bare TiN(100), reaction Ru(chd)(CO)3 → C9H7O3Ru* + H* (by C-H scission, on the surface's metal atoms; Ru(chd)(CO)3 = tricarbonyl(1,3-cyclohexadiene)ruthenium) at a full inhibitor layer of ethanol (bound by EtOH → C2H5O* + ½ H2; 6.7 per nm²), 1.78 nm² cell, gas at 10 Pa by transition-state theory on optB88-vdW//r2SCAN+rVV10 (remark: not checked against measurements; from a constrained structure, not a true saddle; its electronic state is in doubt; with estimated vibrations) => Arrhenius activation energy E$_a$ with the adsorbed state as initial state, T = 250 °C 3.54 eV, common logarithm of the forward reaction rate coefficient (per second, from the adsorbed state) at 250 °C -21.8
a-HfO$_2$ slab with 6.7 surface OH per nm², reaction HfCl4 → HfCl3* + Cl* at a full inhibitor layer of butyl(dimethylamino)dimethylsilane (bound by SiMe2(nBu)(NMe2) + H* → SiC6H15* + C2H7N; 2.5 per nm²), surface cell area 1.19 nm², p = 10 Pa by transition-state theory on ωB97M-V//r2SCAN+rVV10 (remark: not checked against measurements; from a constrained structure, not a true saddle; one patch of a glass that a learned potential made; the top may be a constrained point on the way into the layer; the top of the way in, as none of the reaction's own was located; with estimated vibrations) => Arrhenius activation energy E$_a$ with the adsorbed state as initial state, T = 250 °C 1.16 eV, common logarithm of the forward reaction rate coefficient (per second, from the adsorbed state) at 250 °C -0.3, base-10 logarithm of the reactive sticking coefficient, 250 °C -12.5
α-cristobalite SiO2(101) with 4.9 Cl per nm², reaction MoCl5 → MoCl4(Cl)* + Cl* (in which the surface's Si-Cl bond parts, with what it took from the surface in brackets), 1.63 nm² cell, gas at 10 Pa by transition-state theory on HSE06-D3(BJ)//r2SCAN+rVV10 (remark: r2SCAN+rVV10 missed its lab check on sticking probabilities) => Arrhenius activation energy E$_a$ with the adsorbed state as initial state, T = 250 °C 1.45 eV, common logarithm of the forward reaction rate coefficient (per second, from the adsorbed state) at 250 °C -2.3, log10(k$_{rev}$/s⁻¹) at 250 °C -2.5, log10(forward TOF / s⁻¹) at 250 °C, without the back reaction -11.0
pristine W(110), reaction Hf(NMe2)4 → C8H23HfN4* + H* (by C-H scission; Hf(NMe2)4 = tetrakis(dimethylamido)hafnium) at a full inhibitor layer of pinacolborane (bound by HBpin → BC6H12O2* + ½ H2; 2.7 per nm²), surface cell area 1.48 nm², p = 10 Pa by transition-state theory on optB88-vdW//r2SCAN+rVV10 (remark: not checked against measurements; with estimated vibrations) => Arrhenius activation energy E$_a$ with the adsorbed state as initial state, T = 250 °C 2.12 eV, common logarithm of the forward reaction rate coefficient (per second, from the adsorbed state) at 250 °C -12.0, base-10 logarithm of the reactive sticking coefficient, 250 °C -22.7